DFT results

According to DFT-r2SCAN, H at the Σ5 (310)[001] symmetric tilt grain boundary in bcc Mo (one solute atom per 0.78 nm²) (remark: not checked against measurements) has a segregation energy of the interstitial solute to the free surface, referenced to an interstitial site in bulk Mo, most favourable site on either fracture surface (negative favours segregation) of -1.38 eV.